Calculated properties

| Crystal | Theory | Conduction band offset ΔE_c (positive if lower in Si) [eV] | Valence band offset ΔE_v (positive if lower in Ge0.875Sn0.125) [eV] | Calculated band gap of Si [eV] |
|---|---|---|---|---|
| Si/Ge0.875Sn0.125 heterostructure, (001) orientation, at the in-plane lattice constant of Si0.59Ge0.41 | HSE06 with spin–orbit coupling | 0.504 | -1.09 | 0.854 |